We ran DFT (PBEsol) on monoclinic Sn₂Ge₃ (tin germanide) (C2/m) and found that its average volume per atom is 27.3 Å^3/atom.

We ran DFT (PBEsol) on rhombohedral Nb₂V₃Fe intermetallic (R3̄m) (+1.5% biaxial strain parallel to (0001)) and found that its D(E) averaged from about 0.2 eV below to about 0.2 eV above E_F is 0.913 states/eV per atom, its energy difference ΔE with respect to the unstrained lattice is 4.919 meV/atom and its average of the two in-plane principal stresses (tension taken as positive) is 3.743 GPa.

We ran PET-OMAD-S (machine-learned potential) on BaLaCu2Ge2 (P4mm) and found that its minimum optical phonon frequency ω_min at the Γ point (imaginary modes negative) is 60.52 cm^-1.

When hexagonal TiZn₃ intermetallic (P6₃/mmc) is calculated with LDA+SOC, the D(E) averaged from about 0.2 eV below to about 0.2 eV above E_F is 0.510 states/eV per atom.

When tetragonal Mg₂HgBe₂S₅ (magnesium mercury beryllium sulfide) (I4̄m2) (1.5 GPa) is calculated with DFT (r2SCAN), the static dielectric constant κ is 10.3.

We ran r2SCAN+D3(BJ) on trigonal K₂Ga₂S₃Te (P3m1) (1 GPa) and found that its minimum optical phonon frequency ω_min at the Γ point (imaginary modes negative) is -599.2 cm^-1.

We ran DFT (PBEsol) on tetragonal BeMg₂ZnS₄ (beryllium magnesium zinc sulfide) (P4̄2m) and found that its polycrystalline transverse sound velocity is 3.197 km s⁻¹ and its Debye temperature from elastic wave velocities is 397.3 K.

When tetragonal MgAuP (magnesium gold phosphide) (P4/nmm) is calculated with DFT (r2SCAN), the volumetric mass density is 7.838 g/cc, the nearest-neighbor distance averaged over all atoms is 2.607 Å, the a-axis lattice constant is 4.070 Å, the c lattice constant is 6.453 Å and the ⟨d⟩ from the Au site to its 12 NNs is 2.840 Å.

When cubic WMn₂Si (tungsten manganese silicide) (Fm3̄m) is calculated with DFT (r2SCAN), the K_0 is 301 GPa.

When tetragonal Li₂BeSiTe₄ (I4̄) is calculated with SG4, the hole effective mass m_h* harmonically averaged over directions is 0.349 m_0.

We ran HISS on orthorhombic Zr₂AgIn intermetallic (Pmmm) and found that its K_0 is 106 GPa.

We ran hybrid DFT (HSE06) on monoclinic Cs₂Al₂P₂S (C2/m) (-1% biaxial strain parallel to (001)) and found that its a-axis lattice constant is 12.99 Å, its lattice parameter b is 3.939 Å, its c lattice constant is 8.763 Å, its volumetric mass density is 3.545 g/cc, its nearest-neighbor distance averaged over all atoms is 2.623 Å and its smallest first-neighbour distance of cesium is 3.375 Å.

We ran DFT (r2SCAN) on hexagonal V₂PdN (vanadium palladium nitride) (P6₃/mmc) and found that its D(E) averaged from about 0.2 eV below to about 0.2 eV above E_F is 0.619 states/eV per atom.

When Pt3Au6Zn2Hg (Cmm2) is calculated with HISS, the D(E) averaged from about 0.4 eV below to about 0.4 eV above E_F is 0.232 states/eV per atom and the ΔH_mix relative to PtAu₂Zn (P4mm) and PtAu₂Hg (P4mm) is 15.09 meV/atom.

When delafossite CuInO2 (R-3m) (+2.4% shear strain between [11-20] and [1-100]) is calculated with DFT (LDA), the energy difference ΔE with respect to the unstrained lattice is 1.255 meV/atom and the shear component of the stress tensor is 1.246 GPa.

When tetragonal Cu₂InGa intermetallic (P4/mmm) is calculated with DFT (r2SCAN), the minimum optical phonon frequency ω_min at the Γ point (imaginary modes negative) is 80.27 cm^-1.

We ran WC on Zr4CN (I-4m2) (remark: doubtful: it includes the strain energy of another functional's geometry) and found that its E_form is -1.09 eV per atom.

We ran DFT (r2SCAN) on orthorhombic BaPtInSn₂ intermetallic (Imm2) and found that its a-axis lattice constant is 4.808 Å, its lattice parameter b is 4.954 Å, its c lattice constant is 11.38 Å, its volumetric mass density is 8.393 g/cc, its nearest-neighbor distance averaged over all atoms is 2.850 Å and its smallest first-neighbour distance of indium is 2.721 Å.

We ran hybrid DFT (HSE06) on hexagonal Be₂Zr intermetallic (P6/mmm) and found that its D(E) averaged from about 0.2 eV below to about 0.2 eV above E_F is 0.461 states/eV per atom and its ⟨v_F⟩ is 5.627 10⁵ m/s.

We ran GFN1-xTB (tight binding) on rhombohedral B₇N₂P₄As (R3m) and found that its average volume per atom is 10.5 Å^3/atom.

As measured, WO3 (P21/c) has a smallest direct gap of 3.5 eV (direct optical gap, photoelectrochemical). When gamma-WO₃ is calculated with hybrid DFT (HSE06) (remark: doubtful: the cells may differ in a second way, such as a distortion that only some of them made, so their differences needn't come from the stated change), the calculated minimum direct band gap is 2.855 eV.

We ran HISS on tetragonal Ba₂Mn₃As₂O₂ (I4̄m2) and found that its highest spin moment of any atom is 4.501 μB.

When hexagonal V₂NAs (P6₃/mmc) is calculated with DFT (r2SCAN), the a-axis lattice constant is 3.079 Å, the c lattice constant is 11.32 Å, the volumetric mass density is 6.815 g/cc and the nearest-neighbor distance averaged over all atoms is 2.167 Å.

Experiment gives YGa2 (P6/mmm) a band gap of 0 eV (C32, a metal, no gap). When hexagonal YGa₂ intermetallic (P6/mmm) is calculated with hybrid DFT (HSE06), the calculated bandgap energy is 0.00 eV.